Simulation summary

According to a mean-field microkinetic model on optB88-vdW//rev-vdW-DF2 (worse than guessing on published processes), thermal ALD of Ru on Ru(0001) from Ru(cod)(CO)3, then NH3 (doses: 10 Pa for 2 s then 100 Pa for 10 s, with 5 s purges, cod: 1,5-cyclooctadiene) (remark: this model missed its lab check; the model has no sink for the precursor's carbon, so any that stays limits growth; self-limited growth, with solid C favoured) has a net Ru gain per ALD cycle at a substrate temperature of 400 °C of 0.48 atoms/nm².